DFT results

MACE-MPA-0+D3(BJ) (machine-learned potential) predicts that ordered In0.5Ga0.5P [P3m1] (1 + 1 superlattice) has a G_VRH of 32.73 GPa, an isotropic Young's modulus in the Voigt–Reuss–Hill (VRH) scheme of 85.65 GPa, a Poisson's ratio (Voigt–Reuss–Hill average) of 0.308, a H_V (empirical estimate) of 4.943 GPa, a polycrystalline longitudinal sound velocity of 5.163 km/s and a S-wave velocity of the polycrystalline material of 2.718 km/s. DFT-r2SCAN predicts that cubic InN has a G_VRH of 55.32 GPa, an isotropic Young's modulus in the Voigt–Reuss–Hill (VRH) scheme of 146.6 GPa, a second-order elastic constant C11 of 178.4 GPa, a second-order elastic constant C12 of 120.2 GPa, a second-order elastic constant C44 of 84.90 GPa and a Poisson's ratio (Voigt–Reuss–Hill average) of 0.325. PET-OMat-S (machine-learned potential) predicts that MnFeAl4 intermetallic [P4/mmm] has a G_VRH of 71.15 GPa, an isotropic Young's modulus in the Voigt–Reuss–Hill (VRH) scheme of 182.3 GPa, a second-order elastic constant C11 of 178.5 GPa, a second-order elastic constant C12 of 140.6 GPa, a second-order elastic constant C13 of 104.5 GPa and a second-order elastic constant C33 of 195.3 GPa. SevenNet-0 (machine-learned potential) predicts that Er2B3C2 [Cmmm] has a G_VRH of 56.83 GPa, an isotropic Young's modulus in the Voigt–Reuss–Hill (VRH) scheme of 149.0 GPa, a highest phonon frequency at q = 0 for the cell used in the calculation of 1554 cm-1, a Poisson's ratio (Voigt–Reuss–Hill average) of 0.311, a polycrystalline longitudinal sound velocity of 5.107 km/s and a S-wave velocity of the polycrystalline material of 2.675 km/s. PET-OMat-S (machine-learned potential) gives V10PtRh intermetallic [Pmmm] (1 + 1 superlattice) a G_VRH of 71.96 GPa, an isotropic Young's modulus in the Voigt–Reuss–Hill (VRH) scheme of 192.7 GPa, a Poisson's ratio (Voigt–Reuss–Hill average) of 0.339, a polycrystalline longitudinal sound velocity of 5.979 km/s, a S-wave velocity of the polycrystalline material of 2.954 km/s and a Debye temperature Θ_D from the average sound velocity of 414.1 K. SevenNet-0 (machine-learned potential) gives Sc4CoZnAlGa [R3m] (1 + 1 superlattice) a G_VRH of 18.50 GPa, an isotropic Young's modulus in the Voigt–Reuss–Hill (VRH) scheme of 51.26 GPa, a highest phonon frequency at q = 0 for the cell used in the calculation of 243.0 cm-1, a Poisson's ratio (Voigt–Reuss–Hill average) of 0.385, a polycrystalline longitudinal sound velocity of 4.644 km/s and a S-wave velocity of the polycrystalline material of 2.006 km/s. MACE-MPA-0 (machine-learned potential) gives WV2Re2Al intermetallic [Imm2] (1 + 1 superlattice) a G_VRH of 75.28 GPa, an isotropic Young's modulus in the Voigt–Reuss–Hill (VRH) scheme of 206.1 GPa, a highest phonon frequency at q = 0 for the cell used in the calculation of 250.3 cm-1, a Poisson's ratio (Voigt–Reuss–Hill average) of 0.368, a polycrystalline longitudinal sound velocity of 5.328 km/s and a S-wave velocity of the polycrystalline material of 2.431 km/s. PET-MAD-S 1.6 (machine-learned potential) predicts that Ca2AgMg intermetallic [P2_1/m] has a G_VRH of 12.78 GPa, an isotropic Young's modulus in the Voigt–Reuss–Hill (VRH) scheme of 33.61 GPa, a highest phonon frequency at q = 0 for the cell used in the calculation of 224.9 cm-1, a Poisson's ratio (Voigt–Reuss–Hill average) of 0.315, a polycrystalline longitudinal sound velocity of 3.947 km/s and a S-wave velocity of the polycrystalline material of 2.053 km/s. SevenNet-l3i5 (machine-learned potential) gives the lutetium potassium fluoride LuKF4 [P4/mmm] a G_VRH of 37.85 GPa, an isotropic Young's modulus in the Voigt–Reuss–Hill (VRH) scheme of 95.95 GPa, a second-order elastic constant C11 of 147.8 GPa, a second-order elastic constant C12 of 55.94 GPa, a second-order elastic constant C13 of 28.54 GPa and a second-order elastic constant C33 of 110.5 GPa. PET-MAD-S 1.6 (machine-learned potential) predicts that PdPtAuZn intermetallic [P4/mmm] (1 + 1 superlattice) has a G_VRH of 58.80 GPa, an isotropic Young's modulus in the Voigt–Reuss–Hill (VRH) scheme of 156.8 GPa, a second-order elastic constant C11 of 216.6 GPa, a second-order elastic constant C12 of 107.4 GPa, a second-order elastic constant C13 of 140.5 GPa and a second-order elastic constant C33 of 206.8 GPa. CHGNet 0.3.0 (machine-learned potential) gives ordered Mg0.5Zn0.5S [P3m1] (1 + 1 superlattice) a G_VRH of 7.84 GPa, an isotropic Young's modulus in the Voigt–Reuss–Hill (VRH) scheme of 22.38 GPa, a Poisson's ratio (Voigt–Reuss–Hill average) of 0.428, a polycrystalline longitudinal sound velocity of 4.583 km/s, a S-wave velocity of the polycrystalline material of 1.630 km/s and a Debye temperature Θ_D from the average sound velocity of 197.9 K. BEEF-vdW predicts that CuAu-ordered CuInS2 [P-4m2] has a G_VRH of 24.30 GPa, an isotropic Young's modulus in the Voigt–Reuss–Hill (VRH) scheme of 64.26 GPa, a second-order elastic constant C11 of 103.5 GPa, a second-order elastic constant C12 of 29.26 GPa, a second-order elastic constant C13 of 49.48 GPa and a second-order elastic constant C33 of 78.26 GPa. SevenNet-l3i5 (machine-learned potential) predicts that Mg4Y6AlZn intermetallic [P2/c] (2 + 2 superlattice) has a G_VRH of 17.43 GPa, an isotropic Young's modulus in the Voigt–Reuss–Hill (VRH) scheme of 46.55 GPa, a Poisson's ratio (Voigt–Reuss–Hill average) of 0.335, a polycrystalline longitudinal sound velocity of 4.255 km/s, a S-wave velocity of the polycrystalline material of 2.120 km/s and a Debye temperature Θ_D from the average sound velocity of 239.7 K. EAM (force field) predicts that Ti2Cu5Ni5 [Pmma] (2 + 2 superlattice) has a G_VRH of 48.74 GPa, an isotropic Young's modulus in the Voigt–Reuss–Hill (VRH) scheme of 128.3 GPa, a Poisson's ratio (Voigt–Reuss–Hill average) of 0.316, a polycrystalline longitudinal sound velocity of 4.747 km/s, a S-wave velocity of the polycrystalline material of 2.461 km/s and a Debye temperature Θ_D from the average sound velocity of 356.7 K. PBEsol+D3(BJ) gives ordered Mg0.5Zn0.5O [P4/mmm] (1 + 1 superlattice) a G_VRH of 104.7 GPa, an isotropic Young's modulus in the Voigt–Reuss–Hill (VRH) scheme of 263.9 GPa, a Poisson's ratio (Voigt–Reuss–Hill average) of 0.261, a polycrystalline longitudinal sound velocity of 7.733 km/s, a S-wave velocity of the polycrystalline material of 4.399 km/s and a Debye temperature Θ_D from the average sound velocity of 691.3 K. DFT-r2SCAN gives ordered Al0.5Ga0.5N [R3m] (1 + 1 superlattice) a G_VRH of 121.7 GPa, an isotropic Young's modulus in the Voigt–Reuss–Hill (VRH) scheme of 304.9 GPa, a Poisson's ratio (Voigt–Reuss–Hill average) of 0.252, a H_V (empirical estimate) of 18.38 GPa, a polycrystalline longitudinal sound velocity of 8.805 km/s and a S-wave velocity of the polycrystalline material of 5.067 km/s. PET-OMat-S (machine-learned potential) gives the magnesium zinc silicide MgZnSi [Pmmn] (2 + 2 superlattice) a G_VRH of 29.78 GPa, an isotropic Young's modulus in the Voigt–Reuss–Hill (VRH) scheme of 76.25 GPa, a Poisson's ratio (Voigt–Reuss–Hill average) of 0.280, a polycrystalline longitudinal sound velocity of 5.377 km/s, a S-wave velocity of the polycrystalline material of 2.972 km/s and a Debye temperature Θ_D from the average sound velocity of 367.3 K. PET-MAD-S 1.6 (machine-learned potential) gives ordered AlAs0.5P0.5 [P-3m1] (2 + 2 superlattice) a G_VRH of 35.56 GPa, an isotropic Young's modulus in the Voigt–Reuss–Hill (VRH) scheme of 94.94 GPa, a Poisson's ratio (Voigt–Reuss–Hill average) of 0.335, a polycrystalline longitudinal sound velocity of 6.078 km/s, a S-wave velocity of the polycrystalline material of 3.027 km/s and a Debye temperature Θ_D from the average sound velocity of 392.5 K. SevenNet-0 (machine-learned potential) gives Sr2CaMgPb2 intermetallic [Pmc2_1] (1 + 1 superlattice) a G_VRH of 12.36 GPa, an isotropic Young's modulus in the Voigt–Reuss–Hill (VRH) scheme of 32.70 GPa, a highest phonon frequency at q = 0 for the cell used in the calculation of 159.5 cm-1, a Poisson's ratio (Voigt–Reuss–Hill average) of 0.322, a polycrystalline longitudinal sound velocity of 2.978 km/s and a S-wave velocity of the polycrystalline material of 1.525 km/s. PET-MAD-S 1.6 (machine-learned potential) predicts that Ba2PtCuBiSb [P3m1] (2 + 2 superlattice) has a G_VRH of 23.64 GPa, an isotropic Young's modulus in the Voigt–Reuss–Hill (VRH) scheme of 61.38 GPa, a Poisson's ratio (Voigt–Reuss–Hill average) of 0.298, a polycrystalline longitudinal sound velocity of 3.232 km/s, a S-wave velocity of the polycrystalline material of 1.733 km/s and a Debye temperature Θ_D from the average sound velocity of 184.6 K. EAM (force field) gives Mg2PtCu3 intermetallic [R-3m] (remark: doubtful: it relaxed to a cell whose proportions differ from the given one's by over 8%) a G_VRH of 35.76 GPa, an isotropic Young's modulus in the Voigt–Reuss–Hill (VRH) scheme of 96.10 GPa, a second-order elastic constant C11 of 137.3 GPa, a second-order elastic constant C12 of 73.14 GPa, a second-order elastic constant C13 of 80.46 GPa and a second-order elastic constant C33 of 194.9 GPa. SevenNet-0 (machine-learned potential) predicts that BaNiPdGa intermetallic [P2/m] (1 + 1 superlattice) has a G_VRH of 20.70 GPa, an isotropic Young's modulus in the Voigt–Reuss–Hill (VRH) scheme of 54.90 GPa, a Poisson's ratio (Voigt–Reuss–Hill average) of 0.326, a polycrystalline longitudinal sound velocity of 3.468 km/s, a S-wave velocity of the polycrystalline material of 1.763 km/s and a Debye temperature Θ_D from the average sound velocity of 206.2 K. PET-OMat-S (machine-learned potential) gives WRh2Cu intermetallic [I4/mmm] a G_VRH of 107.3 GPa, an isotropic Young's modulus in the Voigt–Reuss–Hill (VRH) scheme of 281.6 GPa, a second-order elastic constant C11 of 324.6 GPa, a second-order elastic constant C12 of 195.5 GPa, a second-order elastic constant C13 of 208.1 GPa and a second-order elastic constant C33 of 380.3 GPa. SevenNet-l3i5 (machine-learned potential) gives Sc4Au2TlCd [P4/mmm] (1 + 1 superlattice) a G_VRH of 18.52 GPa, an isotropic Young's modulus in the Voigt–Reuss–Hill (VRH) scheme of 50.98 GPa, a second-order elastic constant C11 of 89.80 GPa, a second-order elastic constant C12 of 60.57 GPa, a second-order elastic constant C13 of 61.45 GPa and a second-order elastic constant C33 of 75.50 GPa. PET-OMat-S (machine-learned potential) gives CsKTlGaPb2 [Pmm2] (1 + 1 superlattice) a G_VRH of 6.69 GPa, an isotropic Young's modulus in the Voigt–Reuss–Hill (VRH) scheme of 17.41 GPa, a highest phonon frequency at q = 0 for the cell used in the calculation of 106.9 cm-1, a Poisson's ratio (Voigt–Reuss–Hill average) of 0.301, a polycrystalline longitudinal sound velocity of 1.962 km/s and a S-wave velocity of the polycrystalline material of 1.047 km/s. PET-MAD-S 1.6 (machine-learned potential) predicts that SrMg2Au intermetallic [Cmcm] has a G_VRH of 19.63 GPa, an isotropic Young's modulus in the Voigt–Reuss–Hill (VRH) scheme of 50.26 GPa, a Poisson's ratio (Voigt–Reuss–Hill average) of 0.280, a polycrystalline longitudinal sound velocity of 3.486 km/s, a S-wave velocity of the polycrystalline material of 1.927 km/s and a Debye temperature Θ_D from the average sound velocity of 215.3 K. DFT-PBEsol gives Pd2Pt2NiCu3 [P4mm] (1 + 1 superlattice) a G_VRH of 68.42 GPa, an isotropic Young's modulus in the Voigt–Reuss–Hill (VRH) scheme of 185.2 GPa, a highest phonon frequency at q = 0 for the cell used in the calculation of 247.3 cm-1, a Poisson's ratio (Voigt–Reuss–Hill average) of 0.353, a polycrystalline longitudinal sound velocity of 4.716 km/s and a S-wave velocity of the polycrystalline material of 2.246 km/s. PET-OMat-S (machine-learned potential) predicts that the lanthanum silver cadmium phosphide LaAgCdP2 [P3m1] has a G_VRH of 34.74 GPa, an isotropic Young's modulus in the Voigt–Reuss–Hill (VRH) scheme of 89.65 GPa, a second-order elastic constant C11 of 134.9 GPa, a second-order elastic constant C12 of 42.53 GPa, a second-order elastic constant C13 of 43.31 GPa and a second-order elastic constant C33 of 114.8 GPa. MACE-MPA-0 (machine-learned potential) gives the hafnium titanium tungsten nitride HfTiW4N2 [P2_1/m] (2 + 2 superlattice) a G_VRH of 118.8 GPa, an isotropic Young's modulus in the Voigt–Reuss–Hill (VRH) scheme of 312.1 GPa, a Poisson's ratio (Voigt–Reuss–Hill average) of 0.313, a polycrystalline longitudinal sound velocity of 5.345 km/s, a S-wave velocity of the polycrystalline material of 2.788 km/s and a Debye temperature Θ_D from the average sound velocity of 390.6 K. SevenNet-l3i5 (machine-learned potential) gives Zn2VS4 [I-4] a G_VRH of 20.26 GPa, an isotropic Young's modulus in the Voigt–Reuss–Hill (VRH) scheme of 51.65 GPa, a second-order elastic constant C11 of 55.39 GPa, a second-order elastic constant C12 of 30.88 GPa, a second-order elastic constant C13 of 29.18 GPa and a second-order elastic constant C33 of 54.87 GPa. PET-OMAD-S (machine-learned potential) predicts that HfScRu intermetallic [Pmma] (2 + 2 superlattice) has a G_VRH of 54.68 GPa, an isotropic Young's modulus in the Voigt–Reuss–Hill (VRH) scheme of 140.1 GPa, a Poisson's ratio (Voigt–Reuss–Hill average) of 0.281, a polycrystalline longitudinal sound velocity of 4.285 km/s, a S-wave velocity of the polycrystalline material of 2.365 km/s and a Debye temperature Θ_D from the average sound velocity of 297.3 K. PET-OMat-S (machine-learned potential) gives Nb4MoCo3 intermetallic [P4/mmm] a G_VRH of 52.11 GPa, an isotropic Young's modulus in the Voigt–Reuss–Hill (VRH) scheme of 142.0 GPa, a second-order elastic constant C11 of 259.6 GPa, a second-order elastic constant C12 of 141.2 GPa, a second-order elastic constant C13 of 144.8 GPa and a second-order elastic constant C33 of 190.4 GPa.